DFT results

[r2SCAN+rVV10] Ca- and W-codoped o-Hf0.5Zr0.5O2 (Pca2₁), Ca at 3.12% and W at 3.12% of the cation sublattice, zero stress, one Hf15Zr15CaWO64 special quasirandom structure (SQS): CN_eff(W) = 6.3, average length of bonds to W = 1.970 Å, CN_eff(O) = 3.3, average length of bonds to O = 2.128 Å